DFT results

## CoZr3S6 (R-3)
r²SCAN + spin-orbit coupling results
MAE per unit volume: 0.14 MJ/m³
MAE: 0.17 meV per magnetic atom